r²SCAN run on hexagonal NbB2 finished: DOS within ~0.2 eV of EF = 0.331 states/eV per atom, mean Fermi velocity ⟨vF⟩ = 8.470 10⁵ m/s
GGA-PBEsol run on Nb2Hf2C3 (I4/mmm) finished: DOS within ~0.2 eV of EF = 0.629 states/eV per atom, modulus of rigidity (Hill average) = 136.2 GPa, polycrystalline Young's modulus (Hill) = 343.3 GPa, second-order elastic constant C11 = 446.8 GPa, second-order elastic constant C12 = 150.7 GPa, second-order elastic constant C13 = 117.6 GPa